Simulation summary

* near-interface O vacancy with 2 N substituted for 2 O beside it, for amorphous Al₂O₃ on amorphous InGa₃Zn₂O₈, 0.3 Å into the amorphous InGa3Zn2O8 from interface 1: r²SCAN (remark: one site in one model; shallow levels aren't counted; the defect moves or rebonds away from this site; includes a wider rearrangement of the stack) stable charge state at the VBM of amorphous InGa₃Zn₂O₈ 4 e, stable charge state with the Fermi level at the conduction band minimum of a-InGa₃Zn₂O₈ 0.00 e